{"compound": "As vacancy near the heterointerface of In0.5Ga0.5P grown pseudomorphically on GaAs(001)", "system": "d = 7.7 Å from interface 1 into GaAs, NN: 4 Ga", "method": "HSE06", "remark": "one site in one model; this method missed its lab check", "transition level above valence band of GaAs (+1/-1) [eV]": 0.68, "transition level below conduction band of GaAs (+1/-1) [eV]": 0.56, "transition level above valence band of In0.5Ga0.5P (+1/-1) [eV]": 1.04, "transition level below conduction band of In0.5Ga0.5P (+1/-1) [eV]": 0.72}
{"compound": "arsenic dangling bond with three Ga neighbours plus an added H atom, near the interface of a HfO2 on GaAs(110) stack", "system": "GaAs side of interface 2, the lower (110) face of GaAs against HfO2, 1.1 Å in", "method": "HSE06", "remark": "one site in one model; one charge is only metastable; a lower structure may be missing; a nearby site is lower; a lower state of another sort isn't counted; includes a wider rearrangement of the stack; its depth differs with its charge; this method missed its lab check", "transition level above valence band of GaAs (0/-2) [eV]": 1.46}